[transition-state theory on optB88-vdW//r2SCAN+rVV10] clean Mo(110), reaction MoOCl4 → MoOCl3* + Cl* at a full inhibitor layer of acetylacetone (enol) (bound by Hacac → C5H7O2* + ½ H2; 3.3 per nm²), 1.54 nm² cell, gas at 10 Pa (remark: not checked against measurements; a product has no bond to the surface, and might desorb; an unconfirmed saddle; each molecule is taken to wait as the bound ion; the adsorbed precursor is ionized, so this holds only at about one per cell; the product can fall back, so it assumes a further step that takes 1 s; with estimated vibrations): log₁₀ of the net reaction rate per surface site (s⁻¹) at 250 °C, side reactions ignored = -5.0, log₁₀ of the net reaction rate per surface site (s⁻¹) at 400 °C, side reactions ignored = -4.2, log₁₀ of the net reaction rate per surface site (s⁻¹) at 550 °C, side reactions ignored = -5.1
[rev-vdW-DF2//r2SCAN+rVV10] fluorinated α-phase Al2O3(0001) with 15.3 F per square nanometre, reaction Al(OCH3)2* + F* → Al vacancy + AlF(OCH3)2(g) at a top Al atom (originally bonded to 3 O and 3 F), 1.37 nm² cell (remark: not checked against measurements; a state may be metastable): etch product desorption energy = 4.57 eV
[r2SCAN] reduced-density amorphous InGaZnO4 (ρ = 5.53 g cm⁻³), O atom (bonded to 1 In, 1 Ga and 2 Zn; 2.77 Å from the defect) at interstitial H (charge -1; as a hydroxyl; nearest metals Zn at 2.4 Å, Zn at 2.6 Å, In at 2.8 Å, Zn at 3.2 Å and In at 3.3 Å) (remark: not checked against measurements; a learned potential made the glass; metals trap two of the electrons, and in HSE06 such forms are almost never as stable as charge +1; without the cell's charged background, about 0.2 eV higher per unit of positive charge; with the core hole its sign may differ): initial-state O 1s core-level shift (CLS) from the mean O binding energy in the defect-free film = 0.12 eV, O 1s binding energy shift in the initial-state approximation, relative to the same atom without the defect = 0.20 eV
[PBE0-D3(BJ) on r2SCAN+rVV10 geometries] amorphous SiO2, one H2 molecule, at one cell's lowest site, centred 3.12 Å from the nearest atom of the undisturbed glass, closest contact H to O 2.80 Å (remark: not checked against measurements; a learned potential made the glass): gas insertion energy E_ins (w.r.t. the free gas, negative for binding) = -0.14 eV
[ωB97M-V//ωB97X-D3(BJ)] gas-phase dissociation Y(EtCp)3⁻ → Y(EtCp)2 + EtCp⁻ (remark: not checked against measurements; more diffuse functions might bind the anion more): ΔE_diss(0 K) = 2.69 eV
[r2SCAN+rVV10//rev-vdW-DF2] hydrogen transfer from adsorbed CH3C(CH)CH2 to the N-terminated ε-TaN(10-11) surface to form adsorbed CH3C(CH)CH (remark: not checked against measurements): surface reaction energy ΔE, each adsorbate in its own cell = -0.56 eV
[r2SCAN] zinc-blende GaP (F-43m), H migration by the interstitial mechanism, path: the lowest for long-range travel, charge -1 (remark: not checked against measurements): lowest eigenvalue of the saddle-point elastic dipole tensor relative to the orientation-averaged ground state (positive for lattice expansion) = -5.6 eV, ΔP_2 (ΔP_1 ≤ ΔP_2 ≤ ΔP_3), principal values of the saddle-point elastic dipole minus the orientation-averaged ground-state dipole, positive = expansive = 2.5 eV, ΔP_max, largest principal elastic dipole of the transition state after subtracting the orientation-averaged ground-state dipole (positive for dilatation of the crystal) = 2.5 eV
[r2SCAN on HSE06 geometries] cubic indium oxide, Cu on the In site (CuIn), charge +1, spin 3/2, on the In site with 6 O at a mean 2.18 Å, about C1 symmetry, nucleus: Cu with 6 O at 1.99 to 2.08 Å, part of the defect and with the most spin (remark: the ground state is unsure): integrated spin magnetization in the atom's Voronoi volume = 0.970 electrons
[transition-state theory with Eckart tunneling on PBE0-D3(BJ)//ωB97X-D3(BJ)] gas-phase insertion reaction of SiCl2 with SiH2I2 giving SiHCl2SiHI2 (remark: the same calculation in ωB97M-V missed its lab check on rates; may be far slower at low pressure): log10 k at 100 °C (high-pressure limit, k in cm³ molecule⁻¹ s⁻¹) = -20.6, log10 k at 200 °C (high-pressure limit, k in cm³ molecule⁻¹ s⁻¹) = -19.5, log10 k at 300 °C (high-pressure limit, k in cm³ molecule⁻¹ s⁻¹) = -18.7, log10 k at 400 °C (high-pressure limit, k in cm³ molecule⁻¹ s⁻¹) = -18.1
[B2GP-PLYP-D3(BJ)//ωB97X-D3(BJ)] gas-phase dissociative ionization e⁻ + AsH(tBu) → As(tBu) + H⁺ + 2 e⁻ (remark: not checked against measurements): thermochemical reaction threshold ΔE(0 K) = 16.42 eV
[transition-state theory on HSE06-D3(BJ)//r2SCAN+rVV10] Cu2O(100) with 5.6 bridging OH/nm² (model of native copper oxide), reaction Ru(EtCp)(dmpd) → C14H19Ru* + H* (by C-H scission; Ru(EtCp)(dmpd) = (2,4-dimethylpentadienyl)(ethylcyclopentadienyl)ruthenium), 1.43 nm² cell, gas at 10 Pa (remark: r2SCAN+rVV10 missed its lab check on sticking probabilities; crowded by its periodic images; with estimated vibrations): log10(k/s⁻¹) from the adsorbed state at 250 °C = -3.2
[PBE0-D3(BJ)//ωB97X-D3(BJ)] gaseous Rh(NH3), name: amminerhodium: electronic energy of the quartet relative to the doublet = 0.32 eV
[r2SCAN + Kubo-Greenwood on PBEsol geometries] cubic W (tungsten) (Im-3m, No. 229), P randomly substituted for W, 6.0 per 100 lattice sites, atoms at rest, averaged over directions (remark: not checked against measurements; spin-orbit coupling, which is left out, would probably raise it): residual resistivity ρ_0 = 64.5 micro-ohm cm, specific residual resistivity of the defects ρ_0/c = 11 μΩ cm per % of sites
[rev-vdW-DF2] Br2 adsorbed on bare Cu(111), coverage 1.14 per nm², reacted: split into 2 × Br (on Cu), 1 Br-Br bond opened: shortest Br_ads–Cu_surf bond distance = 2.51 Å
[rev-vdW-DF2//r2SCAN+rVV10] amorphous Si3N4 with 4.3 NH2 and 4.3 NH per nm², reaction RuO4 → RuO4* (in which the surface's Si-N bond parts) at a full inhibitor layer of 2,2,6,6-tetramethyl-3,5-heptanedione (enol) (bound by Hthd + NH2* → C11H19O2* + NH3; 1.7 per nm²), 1.16 nm² cell (remark: not checked against measurements; a structure isn't fully relaxed; from a constrained structure, not a true saddle; its edge-sharing tetrahedra may be unusually reactive; its electronic state is in doubt; one patch of a glass that a learned potential made; other bonds change too; the slab has a lower form): energy of the transition state with respect to the separated reactants = 3.33 eV, E_a from the adsorbed state = 3.83 eV, ΔE_TS, inhibited minus uninhibited surface, each at its best site = 3.01 eV
[r2SCAN+rVV10] non-crystalline SiOₓ of composition x = 1.75 (Si40O70 cell), reaction Si-O + NH3 → Si-NH2 + H-O of one molecule with one Si-O bond, mean over 3 typical bonds (remark: barely checked against measurements; the glass is a bond-switching model; probably about 0.2 eV too low, to judge by coupled cluster on molecules; at some sites the attacked bond doesn't fully break): E(TS) − E(free molecule) − E(empty glass) = 1.86 eV
[scalar-relativistic CCSD(T)] isolated neutral B–I atom pair, lowest electronic state found, relative to the separate atoms (remark: not checked against measurements; the basis may hold a barely bound electron too tightly): interatomic potential energy U(r) at r = 0.15 Å = 8755.3 eV
[harmonic transition-state theory on optB88-vdW//rev-vdW-DF2] dissociation of adsorbed AlH3(N(CH3)3) into adsorbed AlH3 and adsorbed N(CH3)3 on Ir(111) (remark: the same calculation in rev-vdW-DF2 missed its lab check on barriers; it probably has a faster way to split; only an estimate, as no saddle converged): base-10 logarithm of the forward reaction rate constant in s⁻¹ at 200 °C = -3.6, base-10 logarithm of the forward reaction rate constant in s⁻¹ at 300 °C = -0.5, base-10 logarithm of the forward reaction rate constant in s⁻¹ at 400 °C = 1.7, log10 of the reaction probability per gas-surface collision at 300 °C = 0.0
[r2SCAN-D4/SMD//B3LYP-D4] aqueous-phase hydrolysis of the Hf-O linkage by H3O⁺ in the Hf(OH)3-OHf(OH)3 cluster representing HfO2, 1 further explicit water, etchant at 1 mol/L, hydrolysis (remark: this method missed its lab check; the metal has fewer neighbors than in many solids, so may react far more easily than its film; the metal may hold too few waters; with so few waters the separated reactants lie too high, so the etchant seems too reactive; ωB97M-V's barriers on metals are below measured ones; forms with a further bridge, which can be much lower, were left out): activation free energy at 25 °C (largest rise from the reactants or any earlier minimum) = 56.0 kJ mol⁻¹, log10 of the pseudo-first-order Eyring rate constant per bond in s⁻¹ at 25 °C and 1 mol/L etchant = 3.0
[RPBE//rev-vdW-DF2] AlHF2 on the Al-terminated (110) surface of Al3Ti (remark: the same calculation in rev-vdW-DF2 missed its lab check): adsorption energy (negative values indicate binding) = -1.33 eV, formation energy referenced to solid Al and gas-phase HF and H2 = -3.41 eV
[optB88-vdW//r2SCAN+rVV10] non-crystalline HfO2 with 6.7 surface OH groups per square nanometer, reaction C6H13S* + H* → HexSH at a full inhibitor layer of hexanethiol (bound by HexSH + OH* → C6H13S* + H2O; 4.2 per nm²), 1.19 nm² cell (remark: r2SCAN+rVV10 missed its lab check on layers' densities and losses; one patch of a glass that a learned potential made): activation barrier = 0.37 eV, reaction energy to the adsorbed products = 0.12 eV, E_rxn, separated final state = 1.45 eV, gaseous product desorption energy = 1.33 eV
[ωB97X-D3(BJ)] gaseous HfCl4(CO), name: carbonyltetrachlorohafnium: Hirshfeld charge on Hf = 0.59 e, q_Hirshfeld per Cl atom = -0.18 e, total Hirshfeld charge of the carbon monoxide ligand = 0.13 e
[PBE0-D3(BJ)//ωB97X-D3(BJ)] electron-induced heterolytic dissociation W(CO)(NO) → W(NO)⁻ + CO⁺ in the gas phase (remark: not checked against measurements; a ground state's spin is unsure): thermochemical reaction threshold ΔE(0 K) = 14.22 eV
[r2SCAN] romarchite (tin monoxide), Y–H complex (Y_{Sn}–H_{i}), charge 0, C4v symmetry, atom: the defect's H, with 1 Y as neighbours: single-atom spring constant k_max along the stiffest direction with all other atoms clamped = 6.84 eV/Å², intermediate principal value of the onsite force-constant tensor Φ_ii (all other atoms clamped) = 1.15 eV/Å², smallest eigenvalue of the on-site force-constant matrix with all other atoms held fixed = 1.12 eV/Å², harmonic ZPE(H) − ZPE(D) = 44 meV